Computed values

According to DFT-PBEsol, Ti3V2N4 [C2/m] has a density of states within about 0.2 eV of the Fermi energy of 0.320 states/eV per atom, a polycrystalline shear modulus in the Voigt-Reuss-Hill approximation of 163.3 GPa, a VRH Young's modulus of 403.8 GPa, a polycrystalline Poisson's ratio ν (Hill average) of 0.236, an aggregate compressional wave velocity VP of 9.127 km/s and a shear sound speed (polycrystalline) of 5.364 km/s.
According to rMS-RPBEl, the (11-20) surface of Mg8ScPt6 [R-3] (7.7 Å film) has a density of states within about 0.2 eV of the Fermi energy of 0.425 states/eV per atom.
According to N12, the (0001) surface of Pt3Cu2 [R-3m] (10.8 Å film) has a density of states within about 0.2 eV of the Fermi energy of 0.760 states/eV per atom.
According to DFT (r2SCAN), the (101) facet of Nb5Se4 [I4/m] (6.4 Å thick film) has a density of states within about 0.2 eV of the Fermi energy of 0.481 states/eV per atom.
At the DFT-PBEsol level, the (001) surface of YAl [Cmcm] (8.8 Å film) shows a density of states within about 0.2 eV of the Fermi energy of 0.814 states/eV per atom.
According to r2SCAN+SOC, NbWMo [I4mm] has a density of states within about 0.2 eV of the Fermi energy of 0.395 states/eV per atom and an average vF of 7.882 10⁵ m/s.
According to DFT (r2SCAN), the (100) facet of monoclinic NiTi (5.6 Å thick film) has a density of states within about 0.2 eV of the Fermi energy of 0.929 states/eV per atom.
According to hybrid DFT (HSE06), the (110) facet of MgLaYAg [P4mm] (10.6 Å thick film) has a density of states within about 0.2 eV of the Fermi energy of 0.622 states/eV per atom.
According to HISS, Cu2Sn3 [R-3c] has a density of states within about 0.2 eV of the Fermi energy of 0.332 states/eV per atom.
At the SOGGA level, the (11-20) surface of Ag6InAl [R-3] (3.8 Å film) shows a density of states within about 0.2 eV of the Fermi energy of 0.443 states/eV per atom.
At the DFT (r2SCAN) level, the (110) surface of Pt4Ag [I4/m] (13.3 Å film) shows a density of states within about 0.2 eV of the Fermi energy of 1.297 states/eV per atom.
At the BEEF-vdW level, a two-dimensional crystal of ZrReS4 [C2/m] (3-layer-thick film) shows a density of states within about 0.2 eV of the Fermi energy of 0.397 states/eV per atom.
At the r2SCAN+SOC level, the (110) facet of TiRh2Al3 [P4/mmm] (4.2 Å thick film) shows a density of states within about 0.2 eV of the Fermi energy of 0.729 states/eV per atom.
At the DFT (LDA) level, the (101) facet of Mg5Zn4Al4 [I4/m] (11.3 Å thick film) shows a density of states within about 0.2 eV of the Fermi energy of 0.346 states/eV per atom.
At the DFT (r2SCAN) level, the (100) facet of Ni2InSn2 [Pmmn] (4.4 Å thick film) shows a density of states within about 0.2 eV of the Fermi energy of 0.628 states/eV per atom.
According to v2-sregTM, the (10-10) facet of Mg3Y3AuCu2 [P-62m] (19.2 Å thick film) has a density of states within about 0.2 eV of the Fermi energy of 0.927 states/eV per atom.